First-principles data

Crystal & Symmetry & Case & experiment & Theory & Remark & Result \\
\hline
cubic Al3Sc & Pm-3m, No. 221 & coherent (111) twin boundary & - & RPBE on r²SCAN geometries & not checked against measurements & fault energy per unit area 64.5 mJ/m² \\
gas-phase dissociation HfCl2(NMe2)⁺ → HfCl2⁺ + NMe2 & - & - & - & ωB97M-V//ωB97X-D3(BJ) & not checked against measurements & fragmentation energy at 0 K 4.80 eV \\
AlH3Cl/Al3Ti(110) (Al-terminated) & - & - & - & optB88-vdW//rev-vdW-DF2 & the same calculation in rev-vdW-DF2 missed its lab check; some starts fell apart, so it may be short-lived & formation energy referenced to solid Al and gas-phase HCl and H2 -2.27 eV \\
clean W(110) & - & N atom (in C2H6N; bonded to 2 C, and to 2 W of the surface) of the adsorbed product of the step SiMe3(NMe2) → SiMe3* + NMe2*, at a coverage of 0.88/nm² & - & RPBE ΔSCF on r²SCAN+rVV10 geometries & not checked against measurements; the product may have lower forms & N 1s BE shift from N attached to 2 C and one Si in TMSDMA vapor, after addition of the adsorbate-free substrate's work function -0.33 eV \\
α-quartz SiO2 & P3_221, No. 154 & B_Si, spin-polarized, total moment 2 μB at charge state +1 and 1 μB at charge state 0, not the lowest-energy structure but a metastable one at charge state 0 & - & HISS & the same atoms are lower as another defect; the carrier changes its orbital on the way; from an extrapolated curve; such barriers missed their lab check, and real ones can be far lower & classical hole-capture energy barrier from the crossing of the configuration-coordinate curves, initial charge 0 0.19 eV; E_b (Marcus), hole capture, q = 0 0.18 eV \\
Al & Fm-3m & (223) surface, unreconstructed, vicinal to (111) & Al (Fm-3m): work function = 4.08 eV (approximate, electrode metal) & RPBE on rescaled PBEsol geometries & not checked against measurements & WF 4.06 eV \\
Sc at the Σ11 (113)[1-10] symmetric tilt grain boundary in fcc Cu & - & substituting for Cu, 1.18 solute atoms per nm² & - & LAK + Landauer transport & the same calculation in r2SCAN missed its lab check on pure metals' clean boundaries; may not be converged & excess specific resistance relative to the clean boundary 0.0974 fΩ m²; areal resistance 0.164 fΩ m²; 1 − T̄ (T̄ = mean electron transmission probability) 15.7 %; Landauer conductance divided by cross-sectional area 0.9547 ×10¹⁵ S/m² \\
a-InGaZnO (In:Ga:Zn = 1:1:2) & - & O atom (bonded to 1 In, 1 Ga and 1 Zn at 1.78 to 2.13 Å), sample 1, generated by quenching, no defect introduced & - & r²SCAN with semicore states & such values missed their lab check; a learned potential made the glass; the sign means little, as η is near 1 & ¹⁷O quadrupolar coupling constant C_Q -3.82 MHz \\
non-crystalline InGaZnO4 formed by cooling at 270 kelvin per picosecond & - & O atom (bonded to 2 In, 1 Ga and 1 Zn; 2.75 Å from the defect) at interstitial H (charge -1; as H on metal; nearest metals Zn at 1.6 Å, Ga at 2.4 Å, Ga at 2.6 Å, Zn at 3.3 Å and Zn at 3.4 Å) & - & DFT (r2SCAN) & not checked against measurements; a learned potential made the glass; usually not the lowest form at this charge; includes a lasting rearrangement of the glass; without the cell's charged background, about 0.2 eV higher per unit of positive charge; with the core hole its sign may differ & initial-state ΔBE(O 1s) vs. the O mean in the defect-free film -0.30 eV; O 1s BE shift (initial state only, same atom, defective minus pristine) -0.16 eV \\
polar orthorhombic (Pca21) Hf0.5Zr0.5O2 with Y on 12.5% of the cation sites and compensating vacancies on 3.12% of the O sites & - & σ = 0, Hf14Zr14Y4O62 SQS (one configuration), monodomain, direction 1 = longest axis, direction 3 = +P defined from the fluorite structure & - & DFT (LDA) & not checked against measurements & elastic constant C44 68 GPa; elastic constant C55 67 GPa; elastic constant C66 96 GPa \\
a-GaZnO (Ga:Zn = 2:1) & - & O atom (neighbours Ga at 1.82 Å (which has 3 O), Zn at 1.89 Å (4 O), Ga at 1.95 Å (5 O); 3.1 Å from the defect) at an O vacancy holding one H (charge 0; as H on metal; the missing O was bonded to 3 Ga; nearest metals Ga at 1.7 Å, Ga at 1.7 Å, Ga at 2.0 Å, Ga at 3.3 Å and Zn at 3.4 Å) & - & HSE06 on r²SCAN geometries & a learned potential made the glass; this form is never the stable one in HSE06 & l = 0 component of the spin population in the atom's PAW augmentation sphere 0.007 electrons; p spin population ρ_p inside the atom's PAW sphere 0.072 electrons \\
P substituting for W at the coincidence interface of tetragonal WSi2(110) with Si-terminated 3C-SiC(111) & - & substituting for W 1.1 Å from the interface plane, one solute atom per 0.71 nm², matched at 4:9 surface cells, rotated by 0.2°, SiC strained by -1.7% and -2.5% & - & DFT (r2SCAN) & not checked against measurements; an idealized interface, with no sites tried inside the SiC & bulk-to-segregation-site energy difference for the solute, substitutional in bulk WSi2 as reference (negative = exothermic segregation) -2.77 eV \\